NaC2O2 (P21/c, monoclinic), absolute temperature 300 K by r²SCAN → median MFP of heat-carrying phonons 6.9 nm, median v_g of heat-carrying phonons 2.6 km s⁻¹, median phonon scattering time for heat-carrying modes 2.7 ps
AgMgRhF6 (P-31c), at 300 K by r²SCAN → median MFP of heat-carrying phonons 8.8 nm, median v_g of heat-carrying phonons 1.7 km s⁻¹, median phonon scattering time for heat-carrying modes 5.2 ps